DFT results

With r2SCAN, we obtain for Au$_8$GaGe$_2$ in P2/m a mean Bader charge on gold atoms of -0.25 e, a mean Bader charge on gallium atoms of 0.79 e and a mean Bader charge on germanium atoms of 0.59 e.
Calculations on ScAsTe in P4/nmm with r2SCAN yield a mean Bader charge on scandium atoms of 1.63 e, a mean Bader charge on arsenic atoms of -0.63 e and a mean Bader charge on tellurium atoms of -1.00 e.
With r2SCAN, we obtain for C14 PrMn$_2$ a mean Bader charge on praseodymium atoms of 1.01 e and a mean Bader charge on manganese atoms of -0.50 e.
With r2SCAN, we obtain for ScIr6Ga5 in Cmmm a mean Bader charge on scandium atoms of 1.60 e, a mean Bader charge on iridium atoms of -0.96 e and a mean Bader charge on gallium atoms of 0.84 e.